Relaxed structures from a DFT study of these cases:
- a Si dangling bond (backed by two Si and one Ge) with B in place of the Si near the interface of SiO2 on Si0.5Ge0.5(001) strained to Si
- a Si dangling bond (backed by two Si and one Ge) near the interface of SiO2 on Si0.5Ge0.5(001) strained to Si

They can include metastable forms and reference structures, such as a clean host or a free molecule. Learned potentials proposed many of the starting structures, and made any amorphous part.

A periodic cell (BGe44H5O69Si88), relaxed in r2SCAN:
207
Lattice="10.8886 0 0 0 10.8886 0 0.5626 0.159 30.5215" pbc="T T T"
O 2.935 8.131 0.154
O 8.38 2.702 0.279
Si 4.4 4.145 0.633
Si 1.733 7.076 0.591
Si 4.027 9.28 0.626
Si 1.298 1.161 0.653
Si 7.311 1.538 0.767
Si 9.445 3.838 0.833
Si 9.043 8.956 0.777
B 7.646 7.41 1.21
Si 2.826 5.396 1.881
Si 8.254 5.603 1.925
Ge 5.796 8.13 1.861
Ge 0.148 8.224 1.934
Ge 5.728 2.788 2.04
Si 2.836 10.84 1.98
Ge 0.135 2.642 2.122
Si 8.299 10.785 2.103
Ge 4.208 1.387 3.337
Ge 4.264 6.781 3.269
Si 1.54 4.082 3.379
Si 7.035 4.191 3.428
Ge 9.703 6.823 3.418
Si 1.496 9.542 3.408
Ge 9.648 1.263 3.511
Si 6.895 9.553 3.485
Si 2.899 8.17 4.707
Si 2.889 2.767 4.777
Si 8.332 2.769 4.801
Ge 0.156 5.382 4.829
Ge 5.568 5.432 4.815
Si 8.316 8.213 4.808
Ge 5.516 10.89 4.85
Ge 0.159 10.813 4.905
Ge 1.557 1.381 6.212
Ge 6.973 1.395 6.204
Si 4.204 4.084 6.22
Si 9.657 4.055 6.239
Ge 1.574 6.814 6.175
Ge 6.982 6.822 6.213
Si 4.152 9.504 6.207
Si 9.63 9.499 6.269
Ge 0.164 2.741 7.65
Ge 5.599 2.768 7.632
Si 2.868 5.42 7.619
Si 8.306 5.404 7.608
Ge 0.168 8.169 7.623
Ge 5.581 8.211 7.62
Si 2.844 10.851 7.617
Si 8.293 10.876 7.625
Ge 4.191 1.358 8.998
Si 1.549 4.083 9.039
Si 6.987 4.094 9.047
Ge 4.201 6.809 9.043
Ge 9.66 6.767 9.012
Si 1.517 9.529 9.039
Si 6.953 9.553 9.036
Ge 9.634 1.354 9.054
Si 2.893 2.746 10.43
Ge 11.038 5.385 10.443
Si 2.859 8.21 10.444
Si 8.306 8.172 10.376
Ge 5.557 10.893 10.438
Si 8.307 2.758 10.464
Ge 5.602 5.417 10.456
Ge 11.024 10.844 10.464
Ge 1.564 1.36 11.841
Ge 1.543 6.782 11.838
Si 9.597 9.481 11.807
Si 4.174 9.573 11.848
Ge 6.917 1.404 11.868
Si 4.223 4.072 11.857
Si 9.666 4.07 11.875
Ge 7.009 6.818 11.851
Si 2.913 5.415 13.248
Ge 10.961 8.12 13.203
Ge 5.59 8.247 13.192
Si 8.222 10.805 13.168
Ge 11.073 2.73 13.255
Si 8.341 5.42 13.276
Si 2.866 10.891 13.313
Ge 5.562 2.796 13.367
Ge 9.607 1.249 14.496
Si 1.594 4.078 14.647
Ge 4.271 6.853 14.619
Si 1.461 9.447 14.55
Si 7.021 4.152 14.736
Si 6.916 9.54 14.668
Ge 4.172 1.397 14.819
Ge 9.642 6.781 14.754
Si 10.935 10.721 15.858
Si 8.375 2.66 15.959
Si 2.805 8.17 15.965
Ge 11.13 5.387 16.086
Ge 5.817 5.712 16.118
Si 8.265 8.234 16.079
Si 3.021 2.995 16.216
Ge 5.617 10.887 16.175
O 1.079 0.884 16.576
Si 10.081 3.608 17.241
Si 7.317 1.167 17.418
Si 4.234 4.601 17.354
Si 1.83 6.582 17.393
Si 3.981 9.601 17.362
Si 9.439 9.751 17.366
Si 0.803 2 17.719
O 2.297 2.654 17.707
Ge 6.948 7.181 17.779
O 3.07 5.636 17.907
O 8.415 10.93 17.91
H 3.063 10.555 18.047
O 5.019 3.971 18.634
H 9.652 4.005 18.593
O 6.812 2.006 18.726
O 1.114 7.206 18.717
O 10.001 8.96 18.694
Si 5.349 8.559 18.895
O 11.221 1.203 19.049
Si 6.329 3.405 19.386
O 7.556 4.474 19.415
O 9.601 6.417 19.483
Si 10.644 7.672 19.451
Si 8.019 6.025 19.662
O 5.956 9.854 19.732
O 4.776 7.534 20.053
Si 10.932 1.247 20.636
O 5.861 3.119 20.89
O 11.055 8.148 20.942
O 9.342 1.199 21.004
O 0.683 2.623 21.16
Si 5.65 10.428 21.223
O 4.647 0.803 21.264
O 7.746 6.308 21.253
O 0.704 10.789 21.27
O 3.267 2.994 21.51
Si 4.72 2.353 21.734
Si 4.58 7.689 21.66
O 7.04 10.933 21.849
O 1.601 4.991 21.907
Si 10.929 9.447 21.899
O 3.053 7.293 22.011
Si 8.6 0.272 22.122
Si 1.79 3.369 22.061
O 4.947 9.221 22.058
O 9.344 9.722 22.129
O 5.538 6.702 22.498
Si 7.023 6.105 22.696
Si 2.342 6.094 22.831
O 6.966 4.55 23.165
O 5.206 2.513 23.273
O 0.755 9.167 23.311
O 8.757 0.969 23.566
O 1.523 2.842 23.562
O 3.489 5.267 23.622
O 1.357 6.706 23.948
O 7.742 6.943 23.883
Si 6.189 3.486 24.121
H 1.961 3.262 24.311
Si 0.669 8.064 24.486
O 10.037 7.716 24.825
Si 8.101 1.206 25.016
O 7.2 2.551 24.964
O 5.307 4.325 25.192
Si 3.904 5.114 25.165
Si 8.59 7.19 25.238
O 7.206 10.787 25.421
O 2.695 4.217 25.793
O 1.383 8.63 25.804
O 4.048 6.556 25.869
O 9.32 1.453 26.051
O 8.707 5.784 26.055
O 7.944 8.341 26.187
O 5.429 8.837 26.234
Si 6.887 9.546 26.425
H 2.775 10.624 26.5
O 0.77 2.653 26.761
Si 4.55 7.66 26.947
Si 2.119 9.416 27.009
Si 2.063 3.552 27.127
Si 10.149 2.209 27.21
Si 9.011 5.195 27.537
O 9.363 3.6 27.56
O 3.251 8.385 27.595
O 3.221 2.64 27.778
O 5.419 4.168 27.95
O 6.952 10.178 27.922
O 5.447 6.854 28.043
O 1.708 4.76 28.128
O 10.276 6.038 28.144
O 1.031 9.858 28.134
O 5.443 1.474 28.272
O 10.302 1.108 28.408
O 7.692 5.457 28.441
Si 4.64 2.853 28.517
Si 6.09 5.487 28.641
Si 6.213 0.243 29
Si 0.646 5.548 29.049
Si 10.929 10.669 29.13
O 9.81 9.631 29.719
O 1.465 6.738 29.774
O 5.149 10.221 29.82
O 7.31 0.923 29.965
H 2.427 2.102 30.073
O 4.403 3.171 30.092
O 10.924 4.502 30.108
O 5.782 5.411 30.237
O 0.835 0.25 30.46

A periodic cell (BGe44H5O69Si88), relaxed in HSE06:
207
Lattice="10.8886 0 0 0 10.8886 0 0.5626 0.159 30.5215" pbc="T T T"
O 2.941 8.126 0.176
O 8.376 2.706 0.303
Si 4.407 4.156 0.642
Si 1.74 7.073 0.607
Si 4.03 9.274 0.646
Si 1.306 1.149 0.668
Si 7.308 1.541 0.78
Si 9.053 8.965 0.79
Si 9.445 3.837 0.853
B 7.654 7.413 1.231
Si 2.837 5.402 1.897
Si 8.26 5.601 1.946
Ge 5.799 8.13 1.882
Ge 0.15 8.223 1.948
Si 2.834 10.827 1.999
Ge 0.142 2.636 2.131
Ge 5.725 2.789 2.05
Si 8.299 10.788 2.112
Ge 4.207 1.384 3.347
Ge 4.269 6.782 3.287
Si 1.549 4.08 3.386
Si 7.035 4.191 3.439
Ge 9.707 6.823 3.433
Si 1.499 9.534 3.427
Ge 9.651 1.262 3.522
Si 6.901 9.552 3.495
Si 2.903 8.168 4.721
Si 2.892 2.766 4.786
Si 8.334 2.77 4.806
Ge 0.162 5.379 4.835
Ge 5.57 5.43 4.829
Si 8.321 8.215 4.817
Ge 0.16 10.81 4.916
Ge 5.518 10.889 4.856
Ge 1.56 1.38 6.22
Ge 6.977 1.394 6.209
Si 4.204 4.082 6.229
Si 9.659 4.054 6.243
Ge 1.579 6.809 6.184
Ge 6.986 6.822 6.22
Si 4.154 9.504 6.215
Si 9.63 9.499 6.279
Ge 5.602 2.767 7.636
Si 2.871 5.418 7.627
Si 8.31 5.403 7.611
Ge 0.17 8.167 7.626
Ge 5.583 8.212 7.625
Si 2.847 10.85 7.623
Si 8.295 10.875 7.631
Ge 0.164 2.741 7.654
Ge 4.194 1.358 9.002
Si 1.552 4.082 9.043
Si 6.992 4.093 9.048
Ge 4.203 6.81 9.048
Ge 9.662 6.767 9.015
Si 1.52 9.527 9.04
Si 6.956 9.554 9.039
Ge 9.634 1.355 9.059
Si 2.895 2.746 10.429
Ge 11.041 5.386 10.445
Si 2.858 8.211 10.445
Si 8.307 8.173 10.375
Ge 5.56 10.893 10.44
Si 8.307 2.759 10.466
Ge 5.605 5.417 10.455
Ge 11.026 10.842 10.463
Ge 1.567 1.358 11.838
Ge 1.544 6.783 11.842
Ge 7.01 6.819 11.85
Si 9.598 9.481 11.805
Si 4.172 9.576 11.846
Ge 6.918 1.406 11.872
Si 4.223 4.073 11.853
Si 9.665 4.072 11.872
Ge 11.073 2.73 13.246
Si 2.917 5.413 13.243
Ge 10.96 8.123 13.204
Ge 5.587 8.247 13.185
Si 8.225 10.801 13.165
Si 8.342 5.42 13.271
Si 2.868 10.89 13.311
Ge 5.558 2.797 13.365
Ge 9.612 1.25 14.489
Si 1.595 4.076 14.635
Ge 4.27 6.854 14.616
Si 1.464 9.451 14.551
Si 7.019 4.155 14.728
Ge 9.636 6.783 14.749
Si 6.913 9.539 14.659
Ge 4.168 1.396 14.817
Si 8.373 2.661 15.941
Si 10.933 10.721 15.855
Si 2.806 8.17 15.962
Ge 11.131 5.386 16.066
Ge 5.818 5.715 16.112
Si 8.25 8.229 16.072
Si 3.011 2.995 16.208
Ge 5.618 10.884 16.166
O 1.068 0.866 16.603
Si 10.076 3.611 17.216
Si 4.228 4.6 17.342
Si 9.427 9.747 17.345
Si 7.318 1.17 17.401
Si 1.828 6.578 17.381
Si 3.985 9.599 17.359
Si 0.794 2.006 17.718
O 2.285 2.658 17.692
Ge 6.942 7.178 17.782
O 3.067 5.635 17.891
O 8.414 10.933 17.887
H 3.069 10.555 18.038
O 5.022 3.971 18.616
H 9.637 4.024 18.56
O 6.815 2.017 18.702
O 1.101 7.199 18.698
O 9.993 8.949 18.662
Si 5.343 8.56 18.901
O 11.211 1.248 19.064
Si 6.325 3.405 19.372
O 7.55 4.474 19.416
Si 10.638 7.673 19.433
O 9.596 6.421 19.483
Si 8.019 6.021 19.666
O 5.944 9.854 19.735
O 4.771 7.541 20.058
Si 10.928 1.266 20.649
O 5.847 3.11 20.87
O 11.055 8.168 20.913
O 9.341 1.212 21.024
O 0.676 2.632 21.193
Si 5.648 10.425 21.226
O 4.647 0.799 21.272
O 7.754 6.298 21.257
O 0.701 10.801 21.26
O 3.262 2.986 21.518
Si 4.716 2.35 21.729
Si 4.586 7.691 21.664
O 7.043 10.925 21.843
O 1.609 4.99 21.931
Si 10.929 9.456 21.879
O 3.064 7.286 22.018
Si 8.598 0.27 22.124
Si 1.793 3.37 22.083
O 4.947 9.223 22.062
O 9.347 9.725 22.113
O 5.555 6.714 22.498
Si 7.034 6.108 22.7
Si 2.348 6.099 22.846
O 6.961 4.557 23.171
O 5.212 2.517 23.26
O 0.753 9.17 23.289
O 8.748 0.945 23.576
O 1.539 2.843 23.583
O 3.49 5.278 23.642
O 1.359 6.723 23.95
O 7.761 6.937 23.886
Si 6.187 3.485 24.117
H 1.965 3.268 24.332
Si 0.672 8.084 24.476
O 10.044 7.74 24.828
Si 8.097 1.206 25.022
O 7.199 2.548 24.951
O 5.301 4.307 25.194
Si 3.908 5.109 25.18
Si 8.602 7.203 25.241
O 7.201 10.798 25.447
O 2.697 4.22 25.81
O 1.391 8.666 25.781
O 4.067 6.546 25.884
O 9.319 1.468 26.047
O 8.733 5.805 26.066
O 7.945 8.353 26.181
O 5.434 8.832 26.253
Si 6.885 9.55 26.44
H 2.792 10.636 26.518
O 0.775 2.649 26.768
Si 4.552 7.656 26.957
Si 2.122 9.425 27.004
Si 2.061 3.552 27.14
Si 10.151 2.211 27.208
Si 9.02 5.201 27.542
O 9.376 3.609 27.556
O 3.243 8.38 27.584
O 3.219 2.648 27.797
O 6.94 10.181 27.937
O 5.423 4.165 27.963
O 1.69 4.752 28.139
O 5.439 6.85 28.06
O 1.028 9.858 28.124
O 10.273 6.039 28.172
O 5.432 1.476 28.304
O 10.3 1.103 28.397
O 7.689 5.456 28.428
Si 4.637 2.86 28.534
Si 6.092 5.485 28.647
Si 6.21 0.245 29.02
Si 0.643 5.544 29.07
Si 10.934 10.67 29.125
O 9.825 9.634 29.732
O 1.476 6.721 29.795
O 5.157 10.222 29.849
O 7.307 0.926 29.98
H 2.473 2.091 30.112
O 4.396 3.194 30.102
O 10.92 4.509 30.133
O 5.799 5.409 30.244
O 0.849 0.26 30.444

A periodic cell (BGe44H5O69Si88, charge -1, net moment 1 μB), relaxed in HSE06:
207
Lattice="10.8886 0 0 0 10.8886 0 0.5626 0.159 30.5215" pbc="T T T"
O 2.911 8.127 0.165
O 8.374 2.69 0.298
Si 1.721 7.077 0.627
Si 1.312 1.162 0.693
Si 4.403 4.154 0.663
Si 4.019 9.258 0.651
Si 7.302 1.539 0.799
Si 8.993 8.921 0.79
Si 9.416 3.843 0.868
B 7.655 7.427 1.168
Ge 5.818 8.128 1.835
Si 2.834 5.405 1.912
Si 8.27 5.653 1.925
Ge 0.119 8.218 1.955
Si 2.836 10.823 2.006
Ge 0.132 2.644 2.141
Ge 5.733 2.799 2.07
Si 8.292 10.774 2.103
Ge 4.294 6.796 3.273
Ge 4.225 1.37 3.357
Si 1.565 4.063 3.4
Si 7.071 4.213 3.426
Ge 9.735 6.762 3.434
Si 1.496 9.519 3.422
Ge 9.647 1.246 3.516
Si 6.89 9.519 3.466
Si 2.918 8.166 4.716
Si 2.912 2.749 4.791
Si 8.352 2.773 4.801
Ge 5.585 5.429 4.818
Si 8.334 8.183 4.773
Ge 0.205 5.373 4.852
Ge 0.163 10.799 4.912
Ge 5.553 10.879 4.853
Ge 1.566 1.367 6.218
Ge 6.993 1.397 6.206
Si 9.685 4.049 6.243
Si 4.221 4.08 6.225
Ge 1.613 6.802 6.195
Ge 7.004 6.819 6.211
Si 4.171 9.506 6.209
Si 9.626 9.476 6.257
Ge 5.617 2.765 7.634
Si 2.898 5.413 7.635
Si 8.325 5.395 7.604
Ge 0.18 8.161 7.613
Ge 5.598 8.206 7.617
Si 2.859 10.841 7.621
Si 8.309 10.865 7.62
Ge 0.176 2.73 7.656
Ge 4.207 1.354 8.996
Si 1.569 4.074 9.04
Si 7.01 4.086 9.046
Ge 9.676 6.76 9.009
Si 1.53 9.516 9.035
Si 6.97 9.547 9.033
Ge 9.65 1.339 9.056
Ge 4.228 6.804 9.051
Si 2.91 2.739 10.429
Ge 11.054 5.378 10.44
Si 2.873 8.202 10.442
Si 8.323 8.166 10.372
Ge 5.574 10.886 10.435
Si 8.323 2.748 10.463
Ge 5.628 5.41 10.459
Ge 11.042 10.831 10.464
Ge 1.583 1.349 11.836
Ge 1.558 6.774 11.84
Si 9.612 9.472 11.805
Si 4.184 9.569 11.843
Ge 6.932 1.396 11.87
Si 4.24 4.066 11.852
Si 9.679 4.064 11.869
Ge 7.029 6.813 11.852
Ge 11.088 2.723 13.244
Si 2.931 5.405 13.243
Ge 10.974 8.115 13.205
Ge 5.601 8.24 13.183
Si 8.239 10.792 13.166
Si 8.358 5.411 13.272
Si 2.881 10.882 13.312
Ge 5.573 2.789 13.364
Ge 9.628 1.242 14.49
Si 1.609 4.068 14.635
Ge 4.283 6.848 14.615
Si 1.477 9.444 14.553
Si 7.034 4.146 14.727
Si 6.926 9.53 14.66
Ge 4.182 1.389 14.818
Ge 9.651 6.775 14.751
Si 8.387 2.652 15.942
Si 10.945 10.712 15.858
Si 2.818 8.162 15.965
Ge 11.146 5.378 16.068
Ge 5.83 5.706 16.112
Si 8.26 8.218 16.075
Si 3.023 2.987 16.21
Ge 5.632 10.877 16.168
O 1.076 0.851 16.622
Si 10.088 3.603 17.218
Si 4.241 4.592 17.342
Si 9.438 9.736 17.345
Si 7.333 1.162 17.403
Si 1.841 6.568 17.384
Si 3.999 9.59 17.36
Si 0.805 2 17.726
O 2.296 2.651 17.697
Ge 6.951 7.168 17.787
O 3.081 5.627 17.898
O 8.429 10.924 17.893
H 3.086 10.544 18.047
O 5.034 3.963 18.619
H 9.648 4.016 18.563
O 6.83 2.01 18.706
O 1.113 7.187 18.703
O 10.005 8.94 18.665
Si 5.352 8.549 18.904
O 11.225 1.252 19.081
Si 6.336 3.395 19.375
O 7.56 4.466 19.429
Si 10.649 7.665 19.435
O 9.607 6.413 19.492
Si 8.028 6.015 19.674
O 5.952 9.842 19.744
O 4.772 7.534 20.064
Si 10.937 1.26 20.664
O 5.854 3.097 20.872
O 11.067 8.16 20.916
O 9.349 1.203 21.034
O 0.683 2.622 21.22
Si 5.656 10.413 21.234
O 4.656 0.788 21.281
O 7.765 6.293 21.266
O 0.709 10.792 21.269
O 3.271 2.975 21.526
Si 4.727 2.34 21.736
Si 4.591 7.679 21.671
O 7.051 10.913 21.849
O 1.618 4.979 21.947
Si 10.937 9.445 21.886
O 3.071 7.275 22.029
Si 8.606 0.259 22.134
Si 1.806 3.36 22.102
O 4.954 9.211 22.07
O 9.354 9.714 22.114
O 5.562 6.7 22.498
Si 7.042 6.101 22.71
Si 2.356 6.09 22.863
O 6.971 4.547 23.173
O 5.224 2.51 23.265
O 0.76 9.16 23.295
O 8.757 0.931 23.584
O 1.563 2.833 23.602
O 3.496 5.269 23.658
O 7.76 6.933 23.895
O 1.361 6.717 23.958
Si 6.199 3.478 24.125
H 1.983 3.263 24.354
Si 0.674 8.078 24.488
O 10.042 7.734 24.823
Si 8.108 1.194 25.035
O 7.212 2.538 24.951
O 5.312 4.301 25.197
Si 3.916 5.1 25.199
Si 8.603 7.198 25.254
O 7.206 10.789 25.451
O 2.708 4.207 25.824
O 1.389 8.662 25.789
O 4.075 6.542 25.888
O 9.332 1.455 26.05
O 8.736 5.799 26.069
O 7.95 8.353 26.188
O 5.439 8.825 26.255
Si 6.887 9.548 26.457
H 2.797 10.624 26.511
O 0.778 2.645 26.769
Si 4.557 7.651 26.969
Si 2.123 9.423 27.015
Si 10.158 2.202 27.221
Si 2.061 3.547 27.159
O 9.372 3.597 27.547
Si 9.018 5.19 27.551
O 3.245 8.374 27.582
O 3.214 2.639 27.816
O 6.934 10.185 27.945
O 5.401 4.168 27.967
O 1.684 4.752 28.143
O 5.444 6.846 28.064
O 1.034 9.864 28.126
O 10.272 6.025 28.172
O 5.433 1.475 28.302
O 10.307 1.097 28.403
O 7.678 5.431 28.418
Si 4.635 2.854 28.552
Si 6.087 5.478 28.662
Si 6.194 0.24 29.038
Si 0.632 5.53 29.09
Si 10.943 10.666 29.149
O 9.841 9.635 29.743
O 1.465 6.704 29.812
O 5.126 10.219 29.839
O 7.283 0.924 30.001
H 2.485 2.116 30.15
O 4.407 3.183 30.119
O 10.905 4.479 30.129
O 5.788 5.4 30.25
O 0.878 0.272 30.441

A periodic cell (BGe44H5O69Si88, charge -2), relaxed in HSE06:
207
Lattice="10.8886 0 0 0 10.8886 0 0.5626 0.159 30.5215" pbc="T T T"
O 2.9 8.128 0.145
O 8.368 2.693 0.283
Si 1.716 7.085 0.642
Si 1.317 1.168 0.706
Si 4.394 4.157 0.679
Si 4.008 9.251 0.661
Si 7.296 1.553 0.81
Si 8.967 8.912 0.809
Si 9.402 3.841 0.885
B 7.672 7.449 1.238
Ge 5.824 8.128 1.828
Si 2.829 5.41 1.92
Si 8.255 5.667 1.915
Ge 0.105 8.228 1.952
Si 2.83 10.823 2.009
Ge 0.132 2.645 2.144
Ge 5.728 2.81 2.08
Si 8.279 10.774 2.094
Ge 4.295 6.808 3.273
Ge 4.219 1.374 3.362
Si 1.571 4.057 3.405
Si 7.079 4.222 3.425
Ge 9.72 6.763 3.42
Si 1.49 9.517 3.421
Si 6.89 9.508 3.447
Ge 9.639 1.242 3.51
Si 2.916 8.172 4.714
Si 8.328 8.181 4.744
Si 2.911 2.75 4.793
Si 8.354 2.776 4.794
Ge 0.214 5.374 4.847
Ge 5.589 5.436 4.819
Ge 5.562 10.882 4.84
Ge 0.157 10.797 4.911
Ge 1.565 1.367 6.217
Ge 6.996 1.401 6.204
Si 9.692 4.049 6.236
Si 4.223 4.082 6.224
Ge 1.621 6.8 6.192
Ge 7.013 6.828 6.209
Si 4.174 9.514 6.2
Si 9.614 9.466 6.247
Ge 5.62 2.767 7.63
Si 2.898 5.417 7.631
Si 8.325 5.391 7.591
Ge 0.18 8.161 7.599
Ge 5.596 8.211 7.608
Si 2.86 10.839 7.614
Si 8.308 10.865 7.611
Ge 0.174 2.734 7.65
Ge 9.652 1.336 9.048
Ge 4.208 1.353 8.991
Si 1.571 4.073 9.034
Si 7.017 4.082 9.036
Ge 4.231 6.804 9.046
Ge 9.675 6.759 8.996
Si 1.534 9.509 9.025
Si 6.974 9.545 9.025
Si 2.913 2.74 10.422
Ge 5.638 5.41 10.45
Ge 11.056 5.378 10.432
Si 2.875 8.2 10.434
Si 8.327 8.166 10.363
Ge 5.577 10.883 10.428
Si 8.326 2.745 10.455
Ge 11.046 10.823 10.455
Ge 1.587 1.344 11.827
Si 4.247 4.066 11.843
Ge 1.561 6.772 11.833
Ge 7.038 6.811 11.847
Si 9.617 9.468 11.8
Si 4.186 9.566 11.835
Ge 6.938 1.392 11.864
Si 9.682 4.061 11.861
Ge 11.093 2.721 13.233
Si 2.935 5.401 13.232
Ge 10.978 8.114 13.201
Ge 5.604 8.238 13.175
Si 8.246 10.788 13.161
Si 8.362 5.408 13.267
Si 2.885 10.878 13.304
Ge 5.576 2.787 13.356
Ge 9.636 1.239 14.483
Si 1.481 9.441 14.549
Si 1.616 4.063 14.626
Ge 4.284 6.845 14.607
Si 7.039 4.142 14.721
Ge 9.656 6.769 14.746
Si 6.931 9.525 14.653
Ge 4.185 1.386 14.811
Si 8.391 2.648 15.935
Si 10.947 10.705 15.852
Si 2.822 8.159 15.96
Ge 11.154 5.374 16.06
Ge 5.834 5.703 16.104
Si 8.262 8.212 16.069
Si 3.027 2.984 16.203
Ge 5.638 10.875 16.16
O 1.074 0.835 16.635
Si 10.092 3.601 17.209
Si 4.245 4.59 17.334
Si 9.438 9.73 17.336
Si 7.339 1.157 17.396
Si 1.846 6.563 17.378
Si 4.006 9.587 17.353
Si 0.806 1.999 17.722
O 2.298 2.647 17.693
Ge 6.953 7.162 17.783
O 3.087 5.624 17.9
O 8.434 10.92 17.894
H 3.097 10.537 18.051
O 5.039 3.96 18.613
H 9.656 4.011 18.557
O 6.837 2.005 18.703
O 1.115 7.178 18.702
O 10.008 8.935 18.66
Si 5.355 8.544 18.899
O 11.229 1.266 19.089
Si 6.341 3.391 19.368
O 7.564 4.462 19.434
Si 10.651 7.66 19.428
O 9.608 6.41 19.496
Si 8.027 6.014 19.673
O 5.955 9.836 19.746
O 4.77 7.533 20.064
Si 10.934 1.263 20.667
O 5.856 3.092 20.866
O 11.069 8.158 20.91
O 9.346 1.203 21.036
O 0.677 2.619 21.241
Si 5.653 10.411 21.231
O 4.653 0.786 21.277
O 7.766 6.288 21.269
O 0.704 10.791 21.268
O 3.27 2.974 21.514
Si 4.726 2.339 21.729
Si 4.59 7.678 21.669
Si 10.932 9.441 21.881
O 7.046 10.913 21.851
O 1.616 4.974 21.961
O 3.071 7.269 22.03
Si 8.603 0.256 22.134
Si 1.811 3.356 22.111
O 4.947 9.212 22.069
O 9.348 9.71 22.104
O 5.563 6.703 22.498
Si 7.042 6.101 22.712
Si 2.356 6.089 22.872
O 6.964 4.548 23.175
O 5.218 2.511 23.259
O 0.753 9.158 23.29
O 8.756 0.922 23.585
O 1.589 2.818 23.61
O 3.497 5.267 23.665
O 7.76 6.932 23.899
O 1.361 6.722 23.962
Si 6.193 3.475 24.125
H 1.992 3.257 24.366
Si 0.67 8.082 24.492
O 10.039 7.736 24.822
O 7.209 2.532 24.941
Si 8.108 1.191 25.038
O 5.305 4.291 25.199
Si 3.914 5.099 25.21
Si 8.6 7.199 25.262
O 7.207 10.787 25.455
O 2.699 4.217 25.832
O 1.388 8.675 25.784
O 4.083 6.545 25.884
O 9.335 1.463 26.043
O 8.736 5.8 26.073
O 7.948 8.357 26.191
O 5.439 8.827 26.262
Si 6.885 9.552 26.472
H 2.802 10.624 26.517
O 0.774 2.651 26.771
Si 4.557 7.652 26.976
Si 2.119 9.427 27.023
Si 10.155 2.203 27.228
Si 2.055 3.553 27.173
O 9.364 3.596 27.541
Si 9.016 5.191 27.56
O 3.237 8.369 27.576
O 3.212 2.644 27.815
O 5.397 4.168 27.968
O 6.93 10.194 27.951
O 5.442 6.845 28.065
O 1.027 9.868 28.122
O 1.677 4.755 28.155
O 10.273 6.024 28.169
O 5.421 1.472 28.3
O 10.3 1.092 28.398
O 7.672 5.431 28.414
Si 4.632 2.854 28.561
Si 6.082 5.476 28.673
Si 6.185 0.243 29.055
Si 0.623 5.532 29.11
Si 10.937 10.666 29.161
O 1.461 6.703 29.823
O 9.842 9.637 29.752
O 5.117 10.216 29.843
O 7.266 0.945 30.006
O 4.407 3.187 30.122
O 10.888 4.478 30.134
H 2.497 2.128 30.171
O 5.779 5.4 30.254
O 0.89 0.29 30.428
